{"compound": "ZnRh2SnO6", "space_group": "Cm", "system": "no spin", "method": "r²SCAN+rVV10", "ΔE_f [eV per atom]": -1.4}